Simulation summary

Formula	System	Method	Remark	Result
interstitial O near the a-SiO2/a-InGaZnO4 interface in structure model 2	4.0 Å into the amorphous InGaZnO4 from interface 2, bonded to 2 In + 1 Zn at charge +1, bonded to 2 In + 1 Zn at charge -2	HISS	one site in one model; a metastable level in HSE06; the defect moves or rebonds away from this site; not converged with the cell's size; its depth differs with its charge; the same calculation in HSE06 missed its lab check	(-1/-2) charge transition level above the VBM of amorphous InGaZnO4 2.04 eV
O_i point defect near the interface of a-HfO2 on a-InGaZnO4	0.7 Å into the amorphous InGaZnO4 from interface 2, bonded to 1 Hf + 1 In + 1 O at charge +1, bonded to 2 Hf + 1 In at charge -2	r²SCAN	one site in one model; the glass itself may hold the carrier; the same calculation in HSE06 missed its lab check	(+1/0) charge transition level above the VBM of amorphous InGaZnO4 0.72 eV
O-site N near the a-Al2O3/a-InGaZnO4 interface	6.6 Å into the amorphous InGaZnO4 from interface 2	HISS	one site in one model; a metastable level in HSE06; includes a wider rearrangement of the stack; an unsure charge correction; its depth differs with its charge; the same calculation in HSE06 missed its lab check	(+2/+1) charge transition level above the VBM of amorphous InGaZnO4 2.22 eV